Simulation summary

With HSEsol, we obtain for Ni5Co (space group Cmmm) a computed E_g of 0.00 eV.

With MACE-MPA-0 (machine-learned potential), we obtain for Zr2TaSiC4 (space group P3m1) (+3% biaxial strain in the (11-20) plane) (remark: without LO-TO splitting) an ω_max(Γ) of 620 1/cm.

Calculations on PbGe3O8 (space group P2/m) with r²SCAN+rVV10 yield an E_f of -1.60 eV per atom.

With r²SCAN, we obtain for PtV5 (space group Cmmm) a density of states N(E) averaged over approximately E_F ± 0.2 eV of 0.805 states/eV per atom, a Voigt–Reuss–Hill shear modulus of 75.23 GPa, an E_VRH of 202.5 GPa, a Hill-averaged Poisson ratio of 0.346, a v_L (polycrystal) of 5.877 km s⁻¹ and a polycrystalline transverse sound velocity of 2.852 km s⁻¹.

With PET-OMat-S (machine-learned potential), we obtain for AlGa2As3 (space group P31m) an elastic stiffness constant C44 of 32.89 GPa, a Hill-averaged Poisson ratio of 0.240, a calculated Vickers hardness (empirical relation) of 5.866 GPa, a v_L (polycrystal) of 4.984 km s⁻¹, a polycrystalline transverse sound velocity of 2.917 km s⁻¹ and a Debye temperature from elastic constants of 335.2 K.

With r²SCAN+D3(BJ)-ATM, we obtain for ZrMg2Ga (space group I4/mmm) a density of states N(E) averaged over approximately E_F ± 0.2 eV of 0.872 states/eV per atom and an average Fermi velocity of 3.673 10⁵ m/s.

Calculations on PbPdYLi (space group F-43m) with r²SCAN yield a D_calc of 8.655 g/cm^3, an average nearest-neighbor distance of 2.944 Å, a unit-cell edge length a of 6.799 Å and a ⟨d⟩ from the Pb site to its 8 NNs of 2.944 Å.

Calculations on La2IrNi2 (space group Immm) with PET-OMat-S (machine-learned potential) yield an E_f of -0.48 eV per atom.